Calculated properties

formula; space group; measured; functional; result
SrSn2P2; R-3m; -; r2SCAN meta-GGA; "theoretical density 4.91 g/cc; E_hull (compound itself excluded from the hull) -21 meV per atom; cohesive energy Ec 3.62 eV atom⁻¹; total DOS at the Fermi energy 0.02 per eV per atom"
CuZn4Al; P3m1; -; r2SCAN meta-GGA; "theoretical density 7.01 g/cc; E_hull (compound itself excluded from the hull) 74 meV per atom; cohesive energy Ec 2.24 eV atom⁻¹; total DOS at the Fermi energy 0.28 per eV per atom"
LiCaAcN₂; P3m1; -; r2SCAN+rVV10; "theoretical density 5.99 g/cc; E_hull (compound itself excluded from the hull) 38 meV per atom; cohesive energy Ec 4.44 eV atom⁻¹"
In3AsTe2Br2; P3m1; -; r2SCAN+rVV10; "theoretical density 5.03 g/cc; E_hull (compound itself excluded from the hull) 26 meV per atom; cohesive energy Ec 2.95 eV atom⁻¹"
Hg₂Pb; Cmmm; -; r2SCAN meta-GGA; "theoretical density 12.57 g/cc; cohesive energy Ec 1.20 eV atom⁻¹; total DOS at the Fermi energy 0.443 per eV per atom"
Li₂ZnMo₂N₄; R-3m; -; r2SCAN meta-GGA; "theoretical density 6.56 g/cc; E_hull (compound itself excluded from the hull) 9 meV per atom; cohesive energy Ec 4.51 eV atom⁻¹"
BaPdGa₃; Cmcm; -; r2SCAN meta-GGA; "theoretical density 6.93 g/cc; E_hull (compound itself excluded from the hull) 6 meV per atom; cohesive energy Ec 3.55 eV atom⁻¹; total DOS at the Fermi energy 0.34 per eV per atom"
NaAgIn4Sn; P4/mmm; -; GGA-PBEsol; "theoretical density 6.86 g/cc; total DOS at the Fermi energy 0.42 per eV per atom"
Ag₂TiO₃; C2/m; -; r2SCAN meta-GGA; "theoretical density 6.51 g/cc; E_hull (compound itself excluded from the hull) 3 meV per atom; cohesive energy Ec 4.89 eV atom⁻¹"
AgTeSe; P-3m1; -; r2SCAN+rVV10; "theoretical density 7.41 g/cc; E_hull (compound itself excluded from the hull) 84 meV per atom; cohesive energy Ec 2.78 eV atom⁻¹; total DOS at the Fermi energy 0.43 per eV per atom"
BaO₄H₂; Pccn; BaO4H2 (phase not stated): density = 4.04 g/cm³ (monoclinic); r2SCAN meta-GGA; "theoretical density 4.03 g/cc; E_hull (compound itself excluded from the hull) 188 meV per atom; cohesive energy Ec 3.79 eV atom⁻¹"
SrHg₂Tl; Fm-3m; -; GGA-PBEsol; "theoretical density 10.87 g/cc; total DOS at the Fermi energy 0.48 per eV per atom"
CuNbOCl₄; C2; -; r2SCAN+rVV10; "theoretical density 3.24 g/cc; cohesive energy Ec 4.23 eV atom⁻¹"
Na₄CuAuAs₂; Pmma; -; r2SCAN+rVV10; "theoretical density 4.89 g/cc; E_hull (compound itself excluded from the hull) 20 meV per atom; cohesive energy Ec 2.82 eV atom⁻¹"
Zr3Mo2S10; P312; -; r2SCAN+rVV10; "theoretical density 4.04 g/cc; E_hull (compound itself excluded from the hull) 10 meV per atom; cohesive energy Ec 5.51 eV atom⁻¹"
Ti₂ReIn; Fm-3m; -; r2SCAN meta-GGA; "theoretical density 9.91 g/cc; E_hull (compound itself excluded from the hull) 141 meV per atom; cohesive energy Ec 5.10 eV atom⁻¹; total DOS at the Fermi energy 0.33 per eV per atom"